Calculated properties

When a neutral vacant vanadium site in tetragonal Ga$_{2}$VO$_{4}$ (P4$_{1}$22, no. 91) (μ_V at the V-rich limit) is calculated with r²SCAN+U, the E$_{f}$ is 1.13 eV.